First-principles data

[r²SCAN] Ba2F2IBr (P4mm), 1 + 1 superlattice: ε(0) = 8.8
[PBE+D3(BJ)] GaSe, sheet, two layers, parallel, Se over Ga: bilayer binding energy = 0.293 J/m2
[LDA] monoclinic Co2Ir2NiCu3 (P2, #3), periodic 1/1 multilayer (remark: doubtful: it includes the strain energy of another functional's geometry): E_f = 0.16 eV per atom
[LDA] ScGaS3, nanosheet, two monolayers stacked with a 180° twist, sulfur above deeper-lying sulfur: bilayer binding energy = 0.247 J/m2
[PBEsol] rhombohedral CoNiSi2Ge2 (R-3m, #166), periodic 4/4 multilayer: volume per atom = 13.7 Å³ per atom
[MACE-MPA-0 (machine-learned potential)] tetragonal Ru4Ir2CoNi (P4/mmm, #123), periodic 1/1 multilayer: B0 = 314 GPa
[PBEsol] rhombohedral ordered Sn0.5Ge0.5Te (R3m, #160), periodic 1/1 multilayer: volume per atom = 28.5 Å³ per atom
[WC] triclinic CoCuAs2P2 (P-1, #2), periodic 2/2 multilayer: density of electronic states g(E) within roughly 0.4 eV on either side of the Fermi level = 0.323 states/eV per atom
[PBE+D3(BJ)] gallium(II) telluride, nanosheet, bilayer, one layer rotated by 180°, Te at the hollow site: bilayer binding energy = 0.312 J/m2
[rSCAN] tetragonal Al6SnAu (P4/nmm, #129), periodic 2/2 multilayer (remark: doubtful: the k-mesh, or the interpolation on it, may be too coarse): density of electronic states g(E) within roughly 0.4 eV on either side of the Fermi level = 0.397 states/eV per atom
[r²SCAN] ScTaO4 (Cmmm) (remark: doubtful): me* = 0.87 mₑ
[PBEsol] ZrVSiGe (Pmm2): calculated band-gap energy = 0.00 eV
[HSE06@PBE] molybdenum(IV) selenide, nanosheet, bilayer, 0° twist, Se atop Mo: calculated smallest direct gap = 1.981 eV
[PBEsol] monoclinic Ga4N2PAs (Pm, #6): mean nearest-neighbor distance dNN(Ga) = 2.028 Å
[MACE-MPA-0 (machine-learned potential)] monoclinic Fe4NiPtB6 (C2/m, #12), periodic 2/2 multilayer: E_f = -0.21 eV per atom
[PBEsol] monoclinic InGa3As2P2 (Pm, #6), periodic 4/4 multilayer: crystallographic density Dx = 4.921 g/cm^3, average nearest-neighbor distance = 2.411 Å, lattice constant a = 5.651 Å, cell parameter along the b axis = 3.993 Å, c = 16.02 Å, conventional unit-cell parameter β = 90.01 deg